r2SCAN meta-GGA run on cubic C (Fd3̄m, No. 227), Ba on a lattice site (remark: the spin is unsure) finished: on-site magnetic moment of Ba in the +1 charge state, integrated over the PAW sphere = 0.09 Bohr magnetons, on-site magnetic moment of Ba in the -1 charge state, integrated over the PAW sphere = 0.10 Bohr magnetons